Li2SiTeO6 [#146] by PET-OMat-S (machine-learned potential) -> bulk modulus 86 GPa
Ir2NiCuAl2 [#99] by PET-OMat-S (machine-learned potential) -> energy of formation -0.5 eV/atom
La2Cu2AlInGa4 [Pmm2], -0.75% biaxial strain in the (100) plane by r²SCAN -> longest distance from Ga to its first shell of neighbours 3.041 Å, strain normal to the (100) plane 0.458 %
Cs2NaSbClF5 [#107], at the lattice parameters of Cs2NaFeClF5 by TASK -> computed smallest direct gap 5.518 eV
Ni6Cu2Zn [#69] by r²SCAN -> density of states within about 0.2 eV of the Fermi level 1.010 states/eV per atom, spin polarisation near the Fermi level -67.05 %, shear modulus (Hill average) 80.96 GPa, Young's modulus (Hill average) 212.5 GPa, largest spin moment on one atom 0.603 μB, Poisson's ratio (Hill average) 0.312
Cd3STe2 [#44] by vdW-DF2 -> shear modulus (Hill average) 11.86 GPa, Young's modulus (Hill average) 31.83 GPa, Poisson's ratio (Hill average) 0.342, longitudinal speed of sound in a polycrystal 3.176 km/s, transverse speed of sound in a polycrystal 1.555 km/s, elastic Debye temperature 158.6 K
Cd4SnSe5 [#139] by HSE06 -> computed band gap 0.0 eV
Li3UO4 [#139] by PBEsol+U+SOC -> largest spin moment on one atom 0.858 μB, largest orbital moment on one atom, in size 1.053 μB
Sr2FeCuO4 [#12], pressure: 4.5 GPa by HSE06 -> volume 14 Å³/atom
YbCu2 [#227] by TPSS (remark: doubtful: it includes the strain energy of another functional's geometry) -> energy of formation -0.2 eV/atom
Co2Cu3In5 [#156], pressure: 12 GPa by PBEsol (remark: doubtful: the run may have ended in a false, metastable or unconverged electronic or spin state) -> density of states within about 0.2 eV of the Fermi level 0.578 states/eV per atom, spin polarisation near the Fermi level -13.18 %, largest spin moment on one atom 0.877 μB
KTlZn2As2 [#164] by r²SCAN -> volume 26 Å³/atom
TiBi2RuO6 [#146] by HSE06 -> energy of formation -1.6 eV/atom
Nb4GeC3 [#194] by PET-OMAD-S (machine-learned potential) (remark: without LO-TO splitting) -> top optical phonon 648 cm-1
Fe2Co2Al7 [#12] by PBEsol -> net moment 0.2 μB/atom
Ge2SeTe, 2D sheet, uniaxially strained by +3% along a shortest lattice vector by GW (G₀W₀@r2SCAN) -> computed smallest direct gap 1.204 eV
TiCo6Al5 [#65] by SevenNet-l3i5 (machine-learned potential) -> lowest optical phonon at the zone centre (negative if imaginary) 135.3 cm⁻¹
Mg4In4Al [#8] by r²SCAN -> computed band gap 0.0 eV
CrNi3 [Pmmm] by MACE-MPA-0 (machine-learned potential) -> volume 11 Å³/atom
MgBi2O6 [C2/m] by MACE-MPA-0 (machine-learned potential) -> lowest optical phonon at the zone centre (negative if imaginary) 79.47 cm⁻¹
Cd3Zn2Te5 [#160] by PBEsol -> energy of formation -0.4 eV/atom
Hf2ReCo3 [#194] by PET-OMat-S (machine-learned potential) -> shear modulus (Hill average) 73.07 GPa, Young's modulus (Hill average) 195.5 GPa, elastic constant C11 318.4 GPa, elastic constant C12 131.3 GPa, elastic constant C13 149.6 GPa, elastic constant C33 309.1 GPa
In5AlN4P2 [#156] by AM05 -> computed band gap 0.0 eV
W3MoSe6Te2 [#25] by r2SCAN+D3(BJ) -> energy of formation -0.5 eV/atom